DFT results

Formula & Space group & Method & Remark & Highest-frequency Γ mode without LO–TO splitting [cm^-1] \\
\hline
Hf3Si3As8 & C2, #5 & PET-OMat-S+D3(BJ) (machine-learned potential) & without LO-TO splitting & 354 \\